| Crystal | Space group | System | Method | Result |
|---|---|---|---|---|
| niobium carbide NbC | Fm-3m, cubic | Y at the Nb position | DFT (r2SCAN) | Bader charge on Y 1.73 e; Y magnetic moment 0 μB; relaxation volume 6.8 Å3; shortest yttrium-carbon distance 2.33 Å |
| tantalum carbide TaC | Fm-3m, cubic | Y at the Ta position | DFT (r2SCAN) | Bader charge on Y 1.73 e; Y magnetic moment 0 μB; shortest yttrium-carbon distance 2.33 Å |
| w-AlN | - | complex formed by the H interstitial and Y at the Al position, charge -1, atom: Y with 1 H at 1.96 Å and 5 N at 2.18 to 2.92 Å, part of the defect | DFT (r2SCAN) | ground-state partial charge on yttrium from Bader analysis 1.94 e |
| AuAl2 intermetallic | Fm-3m, cubic | Y at the Au position | DFT (r2SCAN) | Bader charge on Y 1.59 e; Y magnetic moment 0 μB; relaxation volume 7.6 Å3; shortest yttrium-aluminum distance 2.90 Å; shortest yttrium-gold distance 2.99 Å |
| cubic Y2O3 | Ia-3 | Al on Y's site next to Hf on Y's site, charge -1, on the Y site with 6 O at 2.25 to 2.33 Å and the Y site with 6 O at 2.28 Å | DFT (r2SCAN) | atoms-in-molecules (AIM) charge of one yttrium atom 3.3 Å from the defect's center 2.16 e; ⟨q_Bader⟩ over 3 O atoms at 3.3 Å from the defect centre -1.44 e; atoms-in-molecules (AIM) charge of one yttrium atom 3.8 Å from the defect's center 2.17 e; atoms-in-molecules (AIM) charge of one yttrium atom 4.0 Å from the defect's center 2.20 e; atoms-in-molecules (AIM) charge of one oxygen atom 4.4 Å from the defect's center -1.45 e; atoms-in-molecules (AIM) charge of one yttrium atom 4.5 Å from the defect's center 2.16 e |